First-principles data

Task: estimate the SOGGA11 result for a neutral Mo vacancy (site 4 of 4) in Mo4S7Te (P3m1) (36-atom cell, from the pure elements) (remark: doubtful: it includes the strain energy of another functional's geometry).
Answer: formation enthalpy 4.10 eV

Q: What does PET-MAD-S 1.6 (machine-learned potential) give for neutral antisite Ge on the Sn sublattice (Ge$_\text{Sn}$) in Sr$_2$SnGe$_2$ (#127) (30-atom supercell, referenced to the pure elements) (remark: doubtful: the cell's symmetry or starting geometry may have kept it from a lower structure)?
A: The formation enthalpy is 0.56 eV.

Q: What does PET-MAD-S 1.6 (machine-learned potential) give for a neutral Sn vacancy in Y10Sn3As3 (P-62m) (32-atom cell, from the pure elements)?
A: The formation enthalpy is 3.01 eV.

Task: estimate the rMS-RPBEl result for a neutral Se vacancy (site 2 of 3) in La8P3Se5 (R-3m) (32-atom cell, from the pure elements) (remark: doubtful: it includes the strain energy of another functional's geometry).
Answer: formation enthalpy 4.54 eV

Task: estimate the vdW-DF3-opt1 result for neutral interstitial Cu (Cu$_\text{i}$) in Pb$_4$SnS$_5$ (#12) (30-atom supercell, referenced to the pure elements) (remark: doubtful: it includes the strain energy of another functional's geometry).
Answer: formation enthalpy 1.41 eV

Task: estimate the PET-OMAD-S (machine-learned potential) result for a neutral N vacancy (V$_\text{N}$) (site 2 of 3) in Ti$_8$C$_3$N$_4$ (#12) (30-atom supercell, referenced to the pure elements).
Answer: formation enthalpy 4.91 eV

Q: What does HSE06 hybrid DFT give for a neutral Cs vacancy (V$_\text{Cs}$) in Cs$_2$SrMgBi$_2$ (#115) (24-atom supercell, referenced to the pure elements) (remark: doubtful: it includes the strain energy of another functional's geometry)?
A: The formation enthalpy is 2.18 eV.

Q: What does r2SCAN meta-GGA give for a neutral Si vacancy (V$_\text{Si}$) (next to 4 Si) in ordered Sn$_{0.375}$Si$_{0.625}$ (#115) (32-atom supercell, Sn-rich conditions) (remark: doubtful: it includes the strain energy of another functional's geometry)?
A: The formation enthalpy is 3.60 eV.

Q: What does WC give for a neutral Pt vacancy (V$_\text{Pt}$) in TiPtAl (#194) (36-atom supercell, referenced to the pure elements) (remark: doubtful: it includes the strain energy of another functional's geometry)?
A: The formation enthalpy is 3.24 eV.

Task: estimate the HSE06 hybrid DFT result for a neutral As vacancy (V$_\text{As}$) (site 1 of 4) in Ga$_3$PAs$_2$ (#6) (24-atom supercell, referenced to the pure elements) (remark: doubtful: it includes the strain energy of another functional's geometry).
Answer: formation enthalpy 3.54 eV

Q: What does PET-OMat-S (machine-learned potential) give for a neutral Fe-on-V antisite in VFe6Ir (P4/mmm) (32-atom cell, from the pure elements)?
A: The formation enthalpy is 0.49 eV.

Q: What does r2SCAN meta-GGA give for a neutral Te vacancy (V$_\text{Te}$) (site 1 of 6) in Cd$_5$Zn$_3$Se$_2$Te$_6$ (#160) (48-atom supercell, referenced to the pure elements)?
A: The formation enthalpy is 2.45 eV.

Task: estimate the r2SCAN meta-GGA result for a neutral As vacancy defect (site 4 of 5) in InGaAl3As5 (No. 8) (30-atom cell, from the pure elements).
Answer: formation enthalpy 4.00 eV

Task: estimate the PET-OMAD-S (machine-learned potential) result for neutral antisite Ag on the Zn sublattice (Ag$_\text{Zn}$) (14-fold site) in Rh$_2$AgZn$_3$ (#65) (24-atom supercell, referenced to the pure elements).
Answer: formation enthalpy 1.31 eV

Task: estimate the DFT (PBEsol) result for a neutral N vacancy (next to 1 Cr and 5 Ti) in Ti4CrCN4 (C2/m) (30-atom cell, from the pure elements) (remark: not the ground state).
Answer: formation enthalpy 2.32 eV

Q: What does PET-OMat-S (machine-learned potential) give for the neutral Sn self-interstitial (Sn$_\text{i}$) in TiSnPt$_2$Se$_8$ (#12) (24-atom supercell, referenced to the pure elements) (remark: doubtful: it includes the strain energy of another functional's geometry)?
A: The formation enthalpy is 1.03 eV.